[RPBE//r2SCAN+rVV10] β-Si3N4(10-10) with 4.5 NH2 and 4.5 NH per nm², etch step (*N)3SiF + HF(g) + H2O(g) → (*N)2SiF2 + *NH + H2O(g) (HF breaking the Si-N back bond, with H2O as the proton's relay), 1.32 nm² cell (remark: not checked against measurements): energy of reaction for infinitely separated reactants and products = -0.04 eV, reaction energy from separated reactants to separated products at the most favorable site found = -0.30 eV
[HSE06 on r2SCAN geometries] F-43m phase of ZnSe with I-for-Se substitution at 6.25% of the Se positions (doping level 1.4×10²¹ cm⁻³), periodically doped with neutral impurities, r2SCAN cell parameters from before doping, excluding SOC (remark: this method missed its lab check; the sampled k-points may miss some valleys): absorption-edge upshift ΔE (undoped host + jellium, same electron concentration n) = 1.495 eV, optical mass m_opt with the donors replaced by host atoms and jellium at the same free-electron count = 0.388 mₑ, Drude plasma frequency of the pristine host with the same electron concentration and a uniform compensating background = 2.21 eV
[rev-vdW-DF2//r2SCAN+rVV10] InF3(01-12), ligand transfer F* + AlCl2(CH3) → Cl* + AlFCl(CH3), which hands Cl to a top In atom (originally bonded to 6 F), 1.17 nm² surface cell (remark: not checked against measurements; the path is probably at a poor site): reaction energy at infinite separation of both reactants and products = -0.61 eV, ΔE from separated reactants to adsorbed products, prior to desorption = -1.79 eV, desorption energy of the volatile product = 1.19 eV
[DFT (PBEsol)] Ta at the Σ5 (001) twist grain boundary in fcc Ir, one solute atom per 0.74 nm² (remark: only its sign in r2SCAN was checked against measurements): Rice-Wang change in work of separation per solute atom, solute at its most stable site on either fracture surface (negative if embrittling) = -0.11 eV
[PBEsol at r2SCAN's lattice] zinc blende aluminium arsenide in F-43m, #216, C dopant on an As site (C_{As}), q = -1, point group T_d: C–Al separation averaged over 4 neighbours of the defect's carbon atom (64-site supercell, single-k-point sampling) = 2.022 Å
[HISS] an N vacancy near the interface of pseudomorphic Al0.5Ga0.5N on GaN(0001), 4.2 Å into the GaN from interface 1, the Ga face, (0001), of GaN against Al0.5Ga0.5N, at a site bonded to 4 Ga, Fermi level at the VBM of GaN, against N2 molecules (remark: one site in one model; not checked against measurements): formation energy of the +3 charge state = -0.71 eV, formation energy of the +2 charge state = 0.22 eV, formation energy of the +1 charge state = 1.08 eV, formation energy of the 0 charge state = 4.70 eV, formation energy of the -1 charge state = 8.37 eV
[LAK with a full core hole on r2SCAN geometries] a-InGaO (In:Ga = 2:1), O atom (neighbours Ga at 1.86 Å (which has 4 O), In at 2.25 Å (5 O), In at 2.35 Å (6 O), In at 2.41 Å (6 O); 2.4 Å from the defect) at an O vacancy (charge 0; the missing O was bonded to 1 In and 2 Ga; nearest metals Ga at 1.7 Å, Ga at 2.0 Å, In at 2.4 Å, In at 2.9 Å and Ga at 3.7 Å) (remark: such values missed their lab check; a learned potential made the glass; it may ionize in a larger cell): O K-edge onset energy relative to that of the same atom in the defect-free cell = -0.48 eV, O K-edge absorption centroid shift relative to the same atom without the defect = -0.21 eV
[DFT (r2SCAN)] a-InZnO (In:Zn = 2:1), O atom (bonded to 3 In; 3.72 Å from the defect) at two interstitial H from a split H2 (charge 0; as one H on metal and a hydroxyl; the metals nearest to either H are Zn at 1.6 Å, Zn at 2.4 Å, In at 2.5 Å, Zn at 2.6 Å and In at 2.7 Å) (remark: such values missed their lab check; a learned potential made the glass): C_Q (e²qQ/h) of ¹⁷O = 5.64 MHz, electric-field-gradient (EFG) asymmetry η = 0.21
[hybrid DFT (HSE06)] alpha-quartz silicon dioxide in P3221, #154, S dopant on an O site adjacent to an Al dopant on a Si site (S_{O}–Al_{Si}), charge +2, spin 1/2, about C1 symmetry, nucleus: Si with 3 O at 1.58 to 1.59 Å and 1 S at 2.35 Å, 2.35 Å from the atom with the most spin (remark: the isotropic part lacks core polarization): weakest principal silicon-29 hyperfine coupling = 18.4 MHz, ²⁹Si hyperfine parameter A_2 (principal values ordered by magnitude) = 19.0 MHz, largest-magnitude principal value of the ²⁹Si hyperfine tensor = 20.9 MHz
[DFT (LDA)] an α-In2Se3-type monolayer of Ga2Se2Te (Se-Ga-Te-Ga-Se from the bottom), in a form that is polar, but stacked as AbBaC, on the polar form's lattice (remark: not checked against measurements; rough, as the gap is nearly or fully closed; the gap closes away from the polar form, so it's sensitive to the k-mesh; the polar form is unstable): total energy minus that of the polar structure = 0.47 meV per 5-atom cell
[ωB97M-V//ωB97X-D3(BJ)] the gas-phase abstraction RuH2(PF3)4 + H → RuH(PF3)4 + H2 (remark: this method missed its lab check on activation energies): 298 K activation enthalpy for the doublet channel measured from the separated-reactant asymptote = 3.4 kJ mol⁻¹
[ωB97M-V/C-PCM//B3LYP-D4] the aqueous cleavage of the In-N bond of In(NH2)2(NH3)-NHIn(NH2)2(NH3) (a cluster model of InN) by HCl, 3 further explicit waters, etchant at 1 mol/L, its parts already together, a path on which the metal first binds the new group (remark: this method missed its lab check; the metal has fewer neighbors than in many solids, so may react far more easily than its film; the metal may hold too few waters; ωB97M-V's barriers on metals are below measured ones; forms with a further bridge, which can be much lower, were left out): Gibbs energy of activation at 25 °C taken as the largest increase from the reactants or any preceding minimum = 70.2 kJ mol⁻¹, log10 of the Eyring rate constant per bond (s⁻¹) at 25 °C and 1 M preassociated etchant = 0.5